With r2SCAN meta-GGA, we obtain for Sc₆O (P3̄1m) (under 1 GPa) a lattice constant a of 5.678 Å, a lattice constant c of 5.191 Å, a density of 3.274 g/cm³, a mean distance to the nearest neighbour of 2.234 Å, a shortest distance from Sc to its first shell of neighbours of 2.234 Å and a longest distance from Sc to its first shell of neighbours of 2.234 Å.